Y6BiO12 (R-3), -4.5% biaxial strain in the (11-20) plane, other dimensions held / r²SCAN (remark: without LO-TO splitting) / highest optical phonon frequency at Γ 725 cm-1
ordered Cd0.4Zn0.6O (No. 160) / r²SCAN (remark: without LO-TO splitting) / highest optical phonon frequency at Γ 588 cm-1